GeC7 (#215), ε_biax = -0.5% in the (001) plane; r2SCAN meta-GGA; m_e* 0.41 m0
NbTaLi2O6 (#148), P = 8 GPa; RPBE; m_e* 0.66 m0